Computed values

[r²SCAN] corundum-type titanium(III) oxide (01-12): vacuum work function = 2.93 eV; vs experimental value: Ti2O3 (R-3c): work function 3.9 eV (single crystal, (10-12) face, UHV cleaved)
[r²SCAN] CdTi3N2 (P63/mmc), (10-12) surface: vacuum work function = 3.48 eV
[r²SCAN] PaGeAs (I4/mmm), (001) surface: vacuum work function = 4.74 eV
[r²SCAN+D3] BiTeSe4 (P2/m), (11-1) surface: vacuum work function = 5.11 eV
[r²SCAN] Sc₂Ta₂C₃ (0001) (R-3m, rhombohedral): vacuum work function = 3.76 eV
[r²SCAN] Ba₃FeNb₂O₉ (0001) (P-3m1, trigonal): vacuum work function = 2.30 eV
[r²SCAN+rVV10] Sc₅Te₃ (11-20) (P6₃/mcm, hexagonal): vacuum work function = 3.76 eV
[r²SCAN] Fe₄Pt (310) (I4/m, tetragonal): vacuum work function = 4.80 eV
[r²SCAN] Zr₃TaO (110) (Pm-3m, cubic): vacuum work function = 3.06 eV
[r²SCAN] Ca₅Ac₂ (110) (I4/mmm, tetragonal): vacuum work function = 2.73 eV
[r²SCAN+rVV10] YB₄ (yttrium tetraboride) (P4/mbm, tetragonal), (201) surface: vacuum work function = 3.70 eV; vs experimental value: YB4 (phase not stated): work function 3.2 eV (1530 to 1890 K, Richardson value, powder cathode on Ta after conditioning, thermionic emission)
[r²SCAN] ZrPdGa₂ (041) (Cmcm, orthorhombic): vacuum work function = 4.15 eV
[r²SCAN+rVV10] Y₂GaSn (20-1) (P2₁/m, monoclinic): vacuum work function = 3.42 eV
[r²SCAN] NiAs-type nickel bismuthide (11-23), spin polarization neglected: vacuum work function = 4.27 eV
[RPBE] CuTeSe (P213), (210) surface: vacuum work function = 4.82 eV
[r²SCAN] Ta₈B₁₁ (120) (Imm2, orthorhombic): vacuum work function = 4.32 eV